Computed values

With DFT (PBEsol), we obtain for a neutral vacant indium site (Va_{In}) (site 3 of 5) in In5Ga2P3As4 in #8 (supercell of 42 atoms) (remark: doubtful: the moment doesn't fit the electron count, so bands are partly filled on this k-mesh) a net μ_spin per cell of 0.542 μ_B and a largest local spin magnetic moment μ_spin of 0.097 μ_B.
With BLYP, we obtain for a neutral vacant rhodium site (Va_{Rh}) in Mg-Ti-Rh-In compound Mg2TiRh4In in #123 (supercell size: 32 atoms, reference: pure elements) (remark: doubtful: it includes the strain energy of another functional's geometry) a formation energy of 1.29 eV.
Calculations on a neutral vacant nitrogen site (Va_{N}) (site 4 of 6) in hafnium titanium vanadium nitride (Hf3Ti2VN6) in #156 (supercell of 48 atoms) with hybrid DFT (HSE06) yield a spin polarisation near the Fermi level of 5.18 % and a largest local spin magnetic moment μ_spin of 1.755 μ_B.
Calculations on a silver substitutional on titanium (Ag_{Ti}) (8-fold site) in hexagonal pentatitanium trisilicide (sublattice concentration 1/30) with DFT (LDA) yield a N(E) within ~0.4 eV of EF of 0.760 states/eV per atom.
With MACE-MPA-0 (machine-learned potential), we obtain for an antimony substitutional on titanium (Sb_{Ti}) in vacancy-ordered double perovskite rubidium hexabromotitanate(IV) (sublattice concentration 1/4) a ΔE_sub of 3.38 eV.
With DFT (PBEsol), we obtain for a (11-20) slab of indium aluminum antimonide (In3AlSb4) in #156 (9.1 Å thick) an E_surf of 0.39 J m⁻².
With hybrid DFT (HSE06), we obtain for a titanium substitutional on tantalum (Ti_{Ta}) in lithium tantalum bismuth oxide (Li2TaBiO6) in #146 (sublattice concentration 1/4) (remark: doubtful: it includes the strain energy of another functional's geometry) a ΔE_sub of 3.20 eV.
Calculations on the Y4Ge2N(001) surface in #139 (7.5 Å thick) with r2SCAN+rVV10 yield an E_surf of 1.06 J m⁻².
With SOGGA, we obtain for neutral hydrogen at an interstitial site (H_{i}) in Ba-Ca-Zn compound BaCa4Zn in #123 (supercell of 24 atoms) a N(E) within ~0.4 eV of EF of 1.117 states/eV per atom.
With r2SCAN+D3(BJ)-ATM, we obtain for a fluorine substitutional on oxygen (F_{O}) (site 1 of 11) in Magnéli phase Ti6O11 (sublattice concentration 1/22) (remark: doubtful: it includes the strain energy of another functional's geometry) a ΔE_sub of 0.41 eV.
Calculations on a calcium substitutional on barium (Ca_{Ba}) (site 2 of 2) in 6H-BaFeO3 (sublattice concentration 1/6) with DFT (r2SCAN) yield a unit-cell edge length a of 5.587 angstrom, a cell length c of 13.61 angstrom, a mean distance between the dopant and its 12 nearest neighbours of 2.790 angstrom and a relative change in volume per atom of -1.728 %.
Calculations on Zn3STeSe in #9 with AM05 yield an effective mass of electrons of 0.11 m₀.